CuFe2Ge (P4/mmm) by r²SCAN → rms Fermi velocity 3.63 10⁵ m/s, ω_p²(majority spin) − ω_p²(minority spin) 0.0 eV²
RhRu2YB2 (Cmmm) by r²SCAN → rms Fermi velocity 4.14 10⁵ m/s
CuRu2La3I (R3m) by r²SCAN → rms Fermi velocity 2.55 10⁵ m/s, plasma frequency anisotropy ω_p,mid/ω_p,min 2.5
Ga5MgK4 (Imm2) by r²SCAN → rms Fermi velocity 2.58 10⁵ m/s, plasma frequency anisotropy ω_p,mid/ω_p,min 1.2
YCCl (C2/m) by r²SCAN+rVV10 → rms Fermi velocity 7.04 10⁵ m/s, highest Drude plasma frequency along any direction 5.49 eV, average basal-plane plasma frequency ω_pl 4.80 eV
SnSc3B (Pm-3m) by r²SCAN → rms Fermi velocity 2.59 10⁵ m/s
Bi4Ti3Ca (Fmmm) by r²SCAN → rms Fermi velocity 4.03 10⁵ m/s, plasma frequency anisotropy ω_p,mid/ω_p,min 5.2
PbLi5 (P-3m1) by r²SCAN → rms Fermi velocity 6.01 10⁵ m/s, plasma frequency anisotropy ω_p,mid/ω_p,min 1.0
ε-diiron nitride (P-31m) by r²SCAN → rms Fermi velocity 2.47 10⁵ m/s, ω_p²(majority spin) − ω_p²(minority spin) -1.7 eV²
D019 Fe3Ge (P6_3/mmc) by r²SCAN → rms Fermi velocity 4.50 10⁵ m/s, ω_p²(majority spin) − ω_p²(minority spin) 15.9 eV²
Sn3Ca5 (I4/mcm) by r²SCAN → rms Fermi velocity 2.16 10⁵ m/s, plasma frequency anisotropy ω_p,mid/ω_p,min 1.0
Sc3LiO4 (I4/mmm) by r²SCAN → rms Fermi velocity 6.03 10⁵ m/s
CdCu2Y2 (P4/mbm) by r²SCAN → rms Fermi velocity 4.14 10⁵ m/s
In3NiMgLa (Cmcm) by r²SCAN → rms Fermi velocity 6.74 10⁵ m/s, plasma frequency anisotropy ω_p,max/ω_p,min 1.68
Ga2Zr3 (P4/mbm) by r²SCAN → rms Fermi velocity 2.57 10⁵ m/s
Rh2SrP2 (I4/mmm) by r²SCAN → rms Fermi velocity 4.83 10⁵ m/s, plasma frequency anisotropy ω_p,mid/ω_p,min 1.2
NaSr2Sn3 (Cmcm) by r²SCAN+rVV10 → rms Fermi velocity 5.29 10⁵ m/s, lowest Drude plasma frequency in any crystal direction 0.60 eV, ρλ figure of merit 54.2 10⁻¹⁶ Ω m², ρλ along the best axis 22.8 10⁻¹⁶ Ω m², resistivity–mean free path product along the least favorable axis 649.2 10⁻¹⁶ Ω m², highest Drude plasma frequency along any direction 3.38 eV
Li2SnSb (Fm-3m) by r²SCAN → rms Fermi velocity 14.06 10⁵ m/s
Hg2Ca (P6/mmm) by r²SCAN → rms Fermi velocity 7.63 10⁵ m/s, plasma frequency anisotropy ω_p,mid/ω_p,min 1.0
Bi2Te3-type In2Te3 (R-3m) by r²SCAN → rms Fermi velocity 6.64 10⁵ m/s, mean in-plane plasma energy ħω_p from r²SCAN 2.46 eV
Sc4Ni3 (I4/mmm) by r²SCAN → rms Fermi velocity 4.47 10⁵ m/s, plasma frequency anisotropy ω_p,mid/ω_p,min 1.0
RuSc3Y3Te2 (P-62m) by r²SCAN → rms Fermi velocity 1.94 10⁵ m/s, plasma frequency anisotropy ω_p,max/ω_p,min 1.29
NiP (Pbca) by r²SCAN → rms Fermi velocity 3.33 10⁵ m/s
AlZnPd2 (Fm-3m) by r²SCAN → rms Fermi velocity 10.43 10⁵ m/s